Calculated properties

Formula; Symmetry; System; Functional; Highest spin moment of any atom [Bohr magnetons]
NiV2O6; Cmmm; -; HSE06; 1.646
RbIn2TiCl6; R3; -; HSE06; 0.937
C14H20CuF12N2O2; P2/c; -; DD-RSH-CAM; 0.878
Na2Mn3Cl8; R-3m; spins parallel; PBEsol; 4.325